Within HSE, interstitial-type H defect near the boundary of non-crystalline Al₂O₃ on non-crystalline SiO₂ (amorphous Al₂O₃ layer, 1.5 Å away from interface 1, bonded to 1 oxygen when the charge is +1 and to 2 aluminum when it is -1) (remark: one site in one model; a metastable level; the H stays a proton, with its electrons on the stack's own atoms; its depth differs with its charge; this method missed its lab check; includes rebonding) is found to have a vertical level above valence band of amorphous Al2O3 (charge -1 to 0) of 0.02 eV, a relaxation energy after the vertical transition (charge -1 to 0) of 2.22 eV and a mass-weighted displacement ΔQ between the charge states (0/-1) of 12.0 amu^½ Å.